Simulation summary

We ran GGA-PBEsol on orthorhombic intermetallic Ti5VNiPd (Pmm2) and found that its minimum optical phonon frequency ω_min at the Γ point (imaginary modes negative) is 147.8 1/cm.